First-principles data

According to r²SCAN+rVV10, a Cl atom (bonded to In) of intact adsorbed InCl3 on Ir(111), with a quarter layer of O in fcc hollows (2×2) (coverage 0.98 per nm²) (remark: partly dissociated, with a bond stretched by over 18%) has a Cl–In bond length of 2.30 Å and a height relative to the topmost heavy atom of the surface before adsorption of 3.2 Å.